First-principles data

According to DFT (PBEsol), Cr on Pt's site at the 1/2⟨110⟩ 60° dislocation in Pt [Fm-3m] (Burgers vector 1/2⟨110⟩, line along ⟨110⟩, glide plane (111), one defect per 8.3 Å of line) has a nearest-neighbor distance of Cr at the dislocation core of 2.66 Å, a Löwdin charge on Cr at the dislocation core of 0.42 e, a Hirshfeld moment on the Cr atom at the dislocation core of 2.19 μB, a distance from the dislocation core center to the most stable site of 5.3 Å and an excess Voronoi volume of the lowest-energy site, evaluated in the undecorated dislocation core of -1.1 %.